DFT (PBEsol) predicts that cubic BaFeO3 in Pm-3m has a N(E) within ~0.2 eV of EF of 0.216 states/eV per atom, a spin polarisation near the Fermi level of -15.80 % and a largest local spin magnetic moment μ_spin of 2.729 Bohr magnetons.

DFT (PBE) predicts that orthorhombic ordered Zr0.5Ti0.5Si2 in F222 has a N(E) within ~0.2 eV of EF of 0.355 states/eV per atom.